Simulation summary

crystal; symmetry; functional; result
TaMoS4; Pm; r²SCAN+rVV10; "abs(CQ) for Mo 3.48 MHz; max. NQR freq. (Mo) 1.04 MHz"
RbBaF6; Pm-3; r2SCAN meta-GGA; "m*_DOS (electrons) 31 m_0; CB effective density of states at 300 K 4.4e+21 cm^-3; energy separation to the next conduction band of the same spin 0.00 eV; effective mass of holes 29 m_0; DOS effective mass m*_DOS (holes) 21 m_0; effective density of states in the valence band at 300 K 2.3e+21 cm^-3"
Na2LiTlBr4; Cmcm; r²SCAN+rVV10; "average Bader volume per Na atom 9.6 Å³; average Bader volume per Li atom 3.6 Å³; average Bader volume per Tl atom 32.1 Å³; average Bader volume per Br atom 41.4 Å³"
ScBr4; C2/m; HSE06 hybrid DFT; "theoretical minimum direct energy gap 3.08 eV; theoretical electronic band gap Eg with SOC included 3.00 eV"
YMg2Au4In; R-3m; r2SCAN meta-GGA; "real permittivity ε′ at 633 nm -10; imaginary part of the dielectric constant at a wavelength of 633 nm 17"
TiNbMoMn; F-43m; r2SCAN meta-GGA; "real permittivity ε′ at 633 nm -6.9; imaginary part of the dielectric constant at a wavelength of 633 nm 30"
AgAu5Zn6; Immm; r2SCAN meta-GGA; ΔHf -0.20 eV atom⁻¹
WCrP; Pnma; r2SCAN meta-GGA; "W-5d N(EF) per eV per W atom 0.67; Cr-3d N(EF) per eV per Cr atom 0.82; P-3p N(EF) per eV per P atom 0.082"